Q: What does DD-PBE0 on HSE06 geometries give for a P monovacancy in zinc-blende indium phosphide (F-43m) (charge +2, spin 1/2, about C3v symmetry, nucleus: P with 4 In at 2.51 to 2.59 Å, 2.51 Å from the atom with the most spin, mean of 3 alike) (remark: this charge is never the stable one; the isotropic part lacks core polarization)?
A: The ³¹P isotropic hyperfine interaction a_iso is 4.41 MHz and the ³¹P anisotropic hyperfine coupling constant b (A∥ = a + 2b) is 6.73 MHz.

Q: What does PBEsol on HSE06 geometries give for a native P interstitial in zinc-blende gallium phosphide (F-43m) (charge 0, spin 1/2, about Cs symmetry, nucleus: P with 1 P at 2.10 Å and 1 Ga at 2.24 Å, part of the defect and with the most spin) (remark: the isotropic part lacks core polarization; in a test radical the isotropic part was over 25% off the all-electron value)?
A: The ³¹P isotropic hyperfine interaction a_iso is 73.6 MHz and the ³¹P anisotropic hyperfine coupling constant b (A∥ = a + 2b) is 167 MHz.

Q: What does PBEsol on HSE06 geometries give for P incorporated on the Si sublattice neighboring B incorporated on the Si sublattice in beta-silicon nitride (charge +1, spin 1/2, about C1 symmetry, nucleus: P with 4 N at 1.65 to 1.67 Å, part of the defect, 4.1 Å from the atom with the most spin) (remark: the isotropic part lacks core polarization; in a test radical the isotropic part was over 25% off the all-electron value)?
A: The ³¹P isotropic hyperfine interaction a_iso is -4.61 MHz and the ³¹P anisotropic hyperfine coupling constant b (A∥ = a + 2b) is 0.23 MHz.

Task: estimate the r²SCAN on HSE06 geometries result for P incorporated on the Si sublattice neighboring B incorporated on the Si sublattice in α-quartz silica (charge -1, spin 1/2, about C1 symmetry, nucleus: P with 4 O at 1.60 to 1.75 Å, part of the defect and with the most spin) (remark: this charge is never the stable one; the isotropic part lacks core polarization).
Answer: ³¹P isotropic hyperfine interaction a_iso 3085 MHz and ³¹P anisotropic hyperfine coupling constant b (A∥ = a + 2b) 128 MHz